Calculated properties

lutetium-doped wurtzite GaN (8.33% of cation sites), (0001)-oriented film at +3% biaxial strain, single Ga<sub>44</sub>Lu<sub>4</sub>N<sub>48</sub> special quasirandom structure | GGA-PBEsol (remark: the same calculation in r2SCAN+rVV10 missed its lab check) | ordinary component of the high-frequency dielectric tensor, E ⊥ c 6.30 | extraordinary component of the high-frequency dielectric tensor, E ∥ c 6.34
indium-doped wurtzite GaN (33.3% of cation sites), (0001)-oriented film at +1% biaxial strain, single Ga<sub>32</sub>In<sub>16</sub>N<sub>48</sub> special quasirandom structure | DFT-LDA (remark: the same calculation in r2SCAN+rVV10 missed its lab check) | ordinary component of the high-frequency dielectric tensor, E ⊥ c 6.66 | extraordinary component of the high-frequency dielectric tensor, E ∥ c 6.81
boron-doped wurtzite Al<sub>0.67</sub>Sc<sub>0.33</sub>N (12.5% of cation sites), relaxed lattice parameters and positions (zero stress), one Al<sub>26</sub>Sc<sub>16</sub>B<sub>6</sub>N<sub>48</sub> SQS, no configurational averaging | r²SCAN (remark: the same calculation in r2SCAN+rVV10 missed its lab check) | ordinary component of the high-frequency dielectric tensor, E ⊥ c 5.18 | extraordinary component of the high-frequency dielectric tensor, E ∥ c 5.31
Sc-substituted wurtzite GaN (25% of all cation sites) with substitution limited to every second c-plane cation layer, fully relaxed Ga<sub>36</sub>Sc<sub>12</sub>N<sub>48</sub> supercell | r²SCAN (remark: the same calculation in r2SCAN+rVV10 missed its lab check) | ordinary component of the high-frequency dielectric tensor, E ⊥ c 5.74 | extraordinary component of the high-frequency dielectric tensor, E ∥ c 5.76
wz-AlN:Ca,Zr with 12.5% Ca and 12.5% Zr as percentages of all cation sites, relaxed lattice parameters and positions (zero stress), one Al<sub>36</sub>Ca<sub>6</sub>Zr<sub>6</sub>N<sub>48</sub> SQS, no configurational averaging | r²SCAN (remark: the same calculation in r2SCAN+rVV10 missed its lab check) | ordinary component of the high-frequency dielectric tensor, E ⊥ c 4.88 | extraordinary component of the high-frequency dielectric tensor, E ∥ c 5.08
yttrium-doped wurtzite AlN (33.3% of cation sites), relaxed lattice parameters and positions (zero stress), one Al<sub>32</sub>Y<sub>16</sub>N<sub>48</sub> SQS, no configurational averaging | GGA-PBEsol (remark: the same calculation in r2SCAN+rVV10 missed its lab check) | ordinary component of the high-frequency dielectric tensor, E ⊥ c 5.67 | extraordinary component of the high-frequency dielectric tensor, E ∥ c 5.78
wurtzite Al<sub>0.67</sub>Sc<sub>0.33</sub>N carrying Be on the cation sublattice at 8.33% site occupancy and O on the anion sublattice at 8.33% site occupancy, relaxed lattice parameters and positions (zero stress), one Al<sub>28</sub>Sc<sub>16</sub>Be<sub>4</sub>N<sub>44</sub>O<sub>4</sub> SQS, no configurational averaging | GGA-PBEsol (remark: the same calculation in r2SCAN+rVV10 missed its lab check) | ordinary component of the high-frequency dielectric tensor, E ⊥ c 5.25 | extraordinary component of the high-frequency dielectric tensor, E ∥ c 5.62
wz-AlN:Mg,Ti with 8.33% Mg and 8.33% Ti as percentages of all cation sites, (0001)-oriented film at -1% biaxial strain, single Al<sub>40</sub>Mg<sub>4</sub>Ti<sub>4</sub>N<sub>48</sub> special quasirandom structure | GGA-PBEsol (remark: the same calculation in r2SCAN+rVV10 missed its lab check) | ordinary component of the high-frequency dielectric tensor, E ⊥ c 4.96 | extraordinary component of the high-frequency dielectric tensor, E ∥ c 5.36
wz-Al<sub>0.75</sub>Sc<sub>0.25</sub>N:Mg,Hf with 4.17% Mg and 4.17% Hf as percentages of all cation sites, relaxed lattice parameters and positions (zero stress), one Al<sub>32</sub>Sc<sub>12</sub>Hf<sub>2</sub>Mg<sub>2</sub>N<sub>48</sub> SQS, no configurational averaging | GGA-PBEsol (remark: the same calculation in r2SCAN+rVV10 missed its lab check) | ordinary component of the high-frequency dielectric tensor, E ⊥ c 5.34 | extraordinary component of the high-frequency dielectric tensor, E ∥ c 5.66
Zr-doped wurtzite GaN with Zr on 6.25% of cation sites and charge-compensating vacancies on 2.08% of cation sites, relaxed lattice parameters and positions (zero stress), one Ga<sub>44</sub>Zr<sub>3</sub>N<sub>48</sub> SQS, no configurational averaging | HSE (remark: the same calculation in r2SCAN+rVV10 missed its lab check) | ordinary component of the high-frequency dielectric tensor, E ⊥ c 5.23 | extraordinary component of the high-frequency dielectric tensor, E ∥ c 5.36
In-substituted wurtzite AlN (8.33% of all cation sites) with substitution limited to every second c-plane cation layer, fully relaxed Al<sub>44</sub>In<sub>4</sub>N<sub>48</sub> supercell | HSE (remark: the same calculation in r2SCAN+rVV10 missed its lab check) | ordinary component of the high-frequency dielectric tensor, E ⊥ c 4.30 | extraordinary component of the high-frequency dielectric tensor, E ∥ c 4.48
Be-doped wurtzite Al<sub>0.67</sub>Sc<sub>0.33</sub>N with 6.25% cation substitution and compensating N vacancies on 2.08% of N sites, relaxed lattice parameters and positions (zero stress), one Al<sub>29</sub>Sc<sub>16</sub>Be<sub>3</sub>N<sub>47</sub> SQS, no configurational averaging | GGA-PBEsol (remark: the same calculation in r2SCAN+rVV10 missed its lab check) | ordinary component of the high-frequency dielectric tensor, E ⊥ c 5.47 | extraordinary component of the high-frequency dielectric tensor, E ∥ c 5.83
wurtzite Al0.83Sc0.17N with Y on 8.33% of the cation sites, stress-free, one quasi-random Al36Sc8Y4N48 cell | r²SCAN (remark: the same calculation in r2SCAN+rVV10 missed its lab check) | ordinary component of the high-frequency dielectric tensor, E ⊥ c 4.83 | extraordinary component of the high-frequency dielectric tensor, E ∥ c 5.02
lutetium-doped wurtzite AlN (33.3% of cation sites), (0001)-oriented film at -2% biaxial strain, single Al<sub>32</sub>Lu<sub>16</sub>N<sub>48</sub> special quasirandom structure | GGA-PBEsol (remark: the same calculation in r2SCAN+rVV10 missed its lab check) | ordinary component of the high-frequency dielectric tensor, E ⊥ c 5.50 | extraordinary component of the high-frequency dielectric tensor, E ∥ c 5.67
wurtzite Al<sub>0.67</sub>Sc<sub>0.33</sub>N carrying Be on the cation sublattice at 4.17% site occupancy and O on the anion sublattice at 4.17% site occupancy, relaxed lattice parameters and positions (zero stress), one Al<sub>30</sub>Sc<sub>16</sub>Be<sub>2</sub>N<sub>46</sub>O<sub>2</sub> SQS, no configurational averaging | GGA-PBEsol (remark: the same calculation in r2SCAN+rVV10 missed its lab check) | ordinary component of the high-frequency dielectric tensor, E ⊥ c 5.32 | extraordinary component of the high-frequency dielectric tensor, E ∥ c 5.64
Ge-doped wurtzite Al<sub>0.67</sub>Sc<sub>0.33</sub>N with Ge on 18.8% of cation sites and charge-compensating vacancies on 6.25% of cation sites, relaxed lattice parameters and positions (zero stress), one Al<sub>20</sub>Sc<sub>16</sub>Ge<sub>9</sub>N<sub>48</sub> SQS, no configurational averaging | r²SCAN (remark: the same calculation in r2SCAN+rVV10 missed its lab check) | ordinary component of the high-frequency dielectric tensor, E ⊥ c 5.25 | extraordinary component of the high-frequency dielectric tensor, E ∥ c 5.41